H-Si(100) (2×1, singly terminated dimer atoms) relative to a-SiO2 at a surface OH coverage of 4.1 nm⁻², initial uptake of tricarbonyl(trimethylenemethane)ruthenium after the inhibitor trimethoxy(propyl)silane (100 Pa; a layer with a one-molecule gap in each cell wherever it stays), precursor at 10 Pa / transition-state theory on rev-vdW-DF2//r²SCAN+rVV10 (no better than guessing on published processes) (remark: this method missed its lab check on sticking probabilities; first steps on ideal surfaces, not a film's selectivity; one patch of a glass that a learned potential made; the limits are for a further step that takes 1 s or no time; the reference surface relaxed to a lower form; the slab has a lower form; this approach missed its lab check on selectivity; uptake on H-terminated Si is rough) / lower bound for the base-10 logarithm of the ratio of uptake rates on H-passivated Si versus SiO2 at 250 °C -6.9 / lower bound for the base-10 logarithm of the ratio of uptake rates on H-passivated Si versus SiO2 at 350 °C -6.5 / upper bound of log₁₀ of the uptake rate on hydrogen-terminated silicon relative to SiO2 at 250 °C -4.6 / upper bound of log₁₀ of the uptake rate on hydrogen-terminated silicon relative to SiO2 at 350 °C -1.4